DFT results

HSE06 predicts that Ag_i point defect near the interface of a-HfO2 on a-InGaZn4O7 (3.7 Å into the amorphous InGaZn4O7 from interface 2, bonded to 4 O at charge +5, bonded to 3 O + 3 Zn at charge +1) (remark: one site in one model; a metastable level; the glass itself may hold the carrier; includes a wider rearrangement of the stack; involves a charge at which the stack's own anions bond to each other; the defect moves or rebonds away from this site; not converged with the cell's size; its depth differs with its charge; includes rebonding) has a vertical charge transition level above the VBM of amorphous InGaZn4O7 (charge +5 → +4) of 2.15 eV, an E_rel (q: +5 → +4, after the vertical transition) of 1.26 eV and a configuration coordinate displacement ΔQ for the +5/+4 transition of 13.4 amu^½ Å.